We ran DFT-r2SCAN on NbTi₃O₈ (space group Pmm2, #25) and found that its maximum distance from O to its first-shell neighbors is 2.036 angstrom.

We ran rigid-ion Morse (force field) on Mg4Zn3O7 (space group Imm2) (+2% biaxial strain in the (010) plane) and found that its cell volume per atom is 9.6 A^3/atom.

When Fe₆CoNi (space group Amm2, #38) is calculated with DFT-PBEsol, the a-axis length is 2.810 angstrom, the unit cell dimension b is 7.915 angstrom, the unit-cell edge length c is 7.915 angstrom, the mass density is 8.542 g/cm³, the average nearest-neighbor distance is 2.409 angstrom and the shortest Ni–X distance (X in the first shell) is 2.415 angstrom.

When LaTaO4 (space group P-4m2) is calculated with DFT-PBE, the mass density is 8.336 g/cm³, the average nearest-neighbor distance is 2.161 angstrom, the a-axis length is 3.633 angstrom, the unit-cell edge length c is 5.792 angstrom and the average of the 4 shortest interatomic distances from the La site is 2.292 angstrom.